Computed values

HSE06 gives interstitial O near the SiO$_2$/4H-SiC interfaces on both polar faces (0.3 Å deep on the 4H-SiC side of interface 1, Si-face 4H-SiC(0001)/SiO$_2$, 1 C + 1 Si bonds at q = 0, 4 Si bonds at q = -2) (remark: one site in one model; a metastable level; its depth differs with its charge; this method missed its lab check) a thermodynamic charge-state transition energy (-1/-2) measured from the valence band top of 4H-SiC of 1.06 eV, a -1/-2 transition level below the CBM of 4H-SiC of 2.08 eV, an ε(-1/-2) − E$_{VBM}$, a-SiO$_2$ of 3.24 eV and a trap level (-1/-2) below E$_C$ of a-SiO$_2$ of 4.23 eV.
HSE06-D3//r2SCAN+rVV10 predicts that SiH3(NiPr2) adsorbed on Si0.5Ge0.5(100)-(2×1), with one Cl on each dimer atom (coverage 0.82 per nm², intact) (remark: not checked against measurements; one random arrangement of the alloy; at best metastable, as a reacted form is lower in r2SCAN+rVV10) has an adsorption energy (negative if bound) of -0.47 eV.
PBEsol predicts that Ni at the Al Σ3 (111)[1$\bar{1}$0] symmetric tilt GB (fcc) (1 solute atom per 0.83 nm²) (remark: the same calculation in r2SCAN missed its lab check; may depend on the cell's size) has a ΔE$_{seg}$ for the most stable segregation site, bulk Al substitutional reference (negative = attractive) of -0.01 eV.
PW6B95-D3(BJ)//ωB97X-D3(BJ) gives the gas-phase oxidative addition TaHCp2 + H2O → TaH2Cp2(OH) (remark: the same calculation in ωB97M-V missed its lab check on transition metals' reaction enthalpies; strong spin-orbit coupling is left out; the path may end in a higher isomer of the product) a ΔH$_{rxn}$ at 298 K of -133.4 kJ mol⁻¹.
ωB97X-D3(BJ) predicts that the gas-phase ligand exchange Mo(CH3)2F4 + Al(CH3)3 → Mo(CH3)3F3 + Al(CH3)2F has an entropy of activation at 298 K with respect to the free reactants (singlet channel, 1 bar standard state) of -207.3 J/(mol K) and a vibrational zero-point component of Δ‡H on the singlet PES referenced to the separated reactants of 10.7 kJ mol⁻¹.
PBEsol ΔSCF on r2SCAN+rVV10 geometries gives a P atom (bonded to 3 O and C) of intact adsorbed BuPO3H2 on clean (0001) surface of ruthenium (0.63 nm⁻² coverage) (remark: its lab check passed, but had no case like this) a P 2p3/2 BE (vs. E$_F$, one-point calibration to experiment) of 133.53 eV.
r2SCAN predicts that an ordered alloy with Se on 1 of 8 As sites in gallium(III) arsenide [F$\bar{4}$3m] (electrically neutral F$\bar{4}$3m cell of Ga$_8$As$_7$Se, tensile test along [111], fully relaxed apart from the imposed strain) has a volume change at 13.2% tensile strain of 8.6 %, a volume change at 13.8% tensile strain of 9.0 %, a volume change at 14.4% tensile strain of 9.6 % and a volume change at 15% tensile strain of 10.2 %.
r2SCAN on r2SCAN+rVV10 geometries predicts that a free-standing (101) film of 4 cation layers cut from polar orthorhombic (Pca21) Hf0.5Zr0.5O2 (polar axis c, Hf and Zr in alternate planes, bare) (remark: not checked against measurements; it may have no barrier to the lower form; only metastable) has a vacuum level of the positively polarized surface relative to the negatively polarized surface of -0.95 eV.